Computed values

r²SCAN predicts that the (131) surface of TaNiB (Cmcm, no. 63) (spin polarisation off) has a surface energy γ of 3.05 J/m^2.
HSE06+D3 predicts that CaNiSb2 (I-42d) has a ρ_calc of 6.50 g/cc and a decomposition energy ΔE_d (compound minus competing phases) of 252 meV atom⁻¹.
r²SCAN+rVV10 predicts that Na2Li7Mg3Au6In3Sn3 (P3m1, no. 156) has a heat of formation of -0.46 eV per atom.
HSE gives BiGaTeO6 (P312, no. 149) a cell volume per atom of 12.8 Å3/atom.
r²SCAN predicts that RbTlCuNbOTe3 (P2_1/c, no. 14) has a bulk modulus B_0 of 12 GPa.
G0W0@r²SCAN gives Cd2TeSe (R3m, no. 160) (start: r²SCAN) a lowest direct r2SCAN+G0W0 bandgap of 1.30 eV and an energy difference between the lowest direct and fundamental quasiparticle gaps (G₀W₀, r²SCAN starting point) of 0.00 eV.
HSE gives Ba3Y2O6 (R-3c, no. 167) a theoretical E_gap of 4.99 eV.
HSE gives MnHfN2 (Pna2_1, no. 33) a cell volume per atom of 14.0 Å3/atom.
r²SCAN gives YTc3B2 (P6/mmm, no. 191) a ρ_calc of 8.13 g/cc, a cohesive energy of 6.19 eV per atom and an electronic density of states at the Fermi level N(E_F) of 0.553 per eV per atom.
r²SCAN+rVV10 predicts that delafossite CuAlO2 (R-3m) has a ρ_calc of 5.18 g/cc, a decomposition energy ΔE_d (compound minus competing phases) of -20 meV atom⁻¹ and a cohesive energy of 5.72 eV per atom. Experimentally, it has a density of 5.104 g/cm³ (rhombohedral, X-ray).
HSE06+D3 gives Pt2BP7F24 (R3m, no. 160) a theoretical E_gap of 4.14 eV.
HSE predicts that Cd5OS4 (I-4m2, no. 119) has a net magnetic moment μ of 0.00 μB/atom.
r²SCAN predicts that the (211) surface of Na3PbNb4O12 (Im-3) has a surface energy γ of 1.19 J/m^2.
r²SCAN predicts that the (001) surface of inverse spinel cobalt gallate (Imma, no. 74) has an ionization energy of 7.01 eV.
r²SCAN predicts that Sc2AuN (R-3m, no. 166) has a cell volume per atom of 15.8 Å3/atom.
r²SCAN+rVV10 gives CsGe6Nb24Te24 (P-62m, no. 189) a heat of formation of -0.61 eV per atom.